[r²SCAN] rhombohedral Co5Te6 (#148): Poisson's ratio ν_H in the Hill approximation = 0.280, v_L (polycrystal) = 4.491 km/s, isotropic aggregate V_S = 2.483 km/s, Debye temperature (elastic) = 310.1 K
[PBEsol] orthorhombic Cd2Ge4Mn3Re3 (#65): Poisson's ratio ν_H in the Hill approximation = 0.278, v_L (polycrystal) = 4.920 km/s, isotropic aggregate V_S = 2.731 km/s, Debye temperature (elastic) = 353.4 K